Simulation summary

1. ordered Hf$_{0.25}$Ti$_{0.75}$Ge$_{0.5}$Si$_{1.5}$ (space group C2): r²SCAN+SOC DOS within ~0.4 eV of E$_F$ 0.329 states/eV per atom
2. Sc$_4$Ag$_2$CuAl (space group R$\bar{3}$m), point defect Au$_{Ag}$, substituted fraction x = 1/8: PBEsol energy of substitution -1.11 eV
3. MgPd$_3$P(010) surface (space group P2$_1$/m), 5.9 Å thick film: HSE06 DOS within ~0.2 eV of E$_F$ 0.322 states/eV per atom
4. VWFe2, (110) film, about 8 Å thick, with Ru for the outermost Fe: HSE06 theoretical E$_g$ 0.00 eV
5. PtCu$_2$ (space group P$\bar{3}$m1): r²SCAN+SOC DOS within ~0.2 eV of E$_F$ 0.364 states/eV per atom
6. Ag$_7$Te$_3$Se (space group Cm): LDA DOS within ~0.4 eV of E$_F$ 0.345 states/eV per atom
7. CsLaMnCl6 (space group P312), Sb substituting for Mn, 1 in 6: HSE06 theoretical largest eigenvalue gap in the neighborhood of the Fermi level 2.599 eV, theoretical E$_{LUMO}$ − E$_{HOMO}$ 0.961 eV, total magnetization of the cell 26 Bohr magnetons, largest atomic spin magnetic moment 4.580 Bohr magnetons
8. Au$_4$CuInSn$_6$ (space group R3), neutral point defect V$_{Au}$ (site 4 of 4), vs. pure elements, 24 atoms/cell: r2SCAN E$_{form}$ 0.67 eV
9. CuInW2O8 (space group P2), neutral W interstitial, 24-atom cell, from the pure elements: PBEsol (remark: doubtful) E$_{form}$ 3.33 eV
10. Ti4Rh3 (space group R-3), neutral Rh vacancy, 28-atom cell: optB88-vdW DOS within ~0.4 eV of E$_F$ 1.046 states/eV per atom
11. CdSbP(100) surface (space group C2), 4.4 Å thick film: LDA conduction band minimum below the vacuum level 3.73 eV
12. cubic pyrochlore calcium pyrotantalate, point defect Na$_{Ca}$, substituted fraction x = 1/8: r²SCAN+D3(BJ)-ATM energy of substitution 4.84 eV
13. Na$_2$HgSnSe$_4$ (space group I$\bar{4}$): r2SCAN unit-cell parameter a 6.729 angstrom, unit-cell parameter c 10.90 angstrom
14. MnAl$_3$(100) surface (space group P4$_2$/mnm), 15.5 Å thick film: HSE06 (remark: doubtful: it includes the strain energy of another functional's geometry) surface formation energy 1.13 J m-2
15. Sc3PtGa5 (space group P-62m), neutral Ga-on-Sc antisite, 27-atom cell, from the pure elements: r2SCAN E$_{form}$ 2.55 eV
16. MnAu$_2$Sn$_6$(100) surface (space group Immm), 9.0 Å thick film: PBEsol surface formation energy 0.66 J m-2
17. Ta$_2$PdS$_6$ (space group C2/m): HISS DOS within ~0.4 eV of E$_F$ 0.018 states/eV per atom
18. LaRhPdP2, (100) film, about 8 Å thick (on the ordered crystal's own axes), with Y for the outermost La: r2SCAN work function 4.42 eV
19. GeSb4Se4 (space group P-3m1): LDA elastic modulus C$_{33}$ 59.66 GPa, elastic modulus C$_{44}$ 42.44 GPa, ν$_H$ 0.236
20. Y$_3$Ni$_2$CuAl$_3$ (space group P$\bar{6}$2m): PBEsol DOS within ~0.2 eV of E$_F$ 0.676 states/eV per atom, Hill shear modulus 40.41 GPa, VRH Young's modulus 106.4 GPa, elastic modulus C$_{11}$ 138.9 GPa, elastic modulus C$_{12}$ 56.50 GPa, elastic modulus C$_{13}$ 89.41 GPa
21. ordered In$_{0.25}$Al$_{0.75}$N(11$\bar{2}$0) surface (space group R3m), 4.8 Å thick film: r2SCAN IP 5.13 eV
22. ZrPt$_2$S$_6$ (space group C2/m): SevenNet-l3i5+D3(BJ) (machine-learned potential) softest optical mode frequency at q = 0 (negative if unstable) 30.86 cm-1
23. calcium indate (space group Cmcm), point defect P$_{O}$ (next to 2 Ca and 3 In), substituted fraction x = 1/16: r²SCAN+D3(BJ)-ATM total magnetization of the cell 1 Bohr magnetons, largest atomic spin magnetic moment 0.405 Bohr magnetons
24. Ca$_2$LaTaN$_4$ (space group Pmn2$_1$), neutral point defect V$_{Ta}$, 32-atom host supercell: ωB97X theoretical largest eigenvalue gap in the neighborhood of the Fermi level 5.682 eV, theoretical E$_{LUMO}$ − E$_{HOMO}$ 5.682 eV, total magnetization of the cell 5 Bohr magnetons, largest atomic spin magnetic moment 0.736 Bohr magnetons